gas-phase dissociative ionization e⁻ + TiCpH3 → TiCpH2⁺ (rearranged) + H + 2 e⁻ | B2GP-PLYP-D3(BJ)//ωB97X-D3(BJ) (remark: not checked against measurements) | thermodynamic energy threshold E$_{thr}$ at 0 K 8.73 eV
*Al(CH$_{3}$)$_{2}$Cl + *TiF$_{4}$ → *Al(CH$_{3}$)$_{2}$ClF + *TiF$_{3}$ on Al-terminated Al$_{3}$Ti(110) | rev-vdW-DF2 (remark: this method puts whole depositions too far uphill; an adsorbate has partly split) | Δ$_{r}$E for separately adsorbed species 0.27 eV
amorphous SiO2 with 4.1 OH per nm², reaction O-H* + AlMe2(OiPr) → O-AlMe(OiPr)* + CH4 (AlMe2(OiPr) = isopropoxodimethylaluminium) at a full inhibitor layer of (dimethylamino)trimethylsilane (bound by SiMe3(NMe2) + H* → SiC3H9* + C2H7N; 2.8 per nm²), less one molecule per cell,, 1.45 nm² cell | HSE06-D3(BJ)//r2SCAN+rVV10 (remark: not checked against measurements; one patch of a glass that a learned potential made; the separated products may be too high; the slab has a lower form) | energy of the separated products relative to the separated reactants -2.01 eV
gaseous (1,5-cyclooctadiene)(ethylcyclopentadienyl)iridium (Ir(EtCp)(cod)), C atom (bonded to 3 C and Ir), in the isolated-molecule limit | r2SCAN+rVV10 | smallest bonded C–C distance 1.42 Å | largest bonded C–C distance 1.50 Å | carbon–iridium bond length 2.31 Å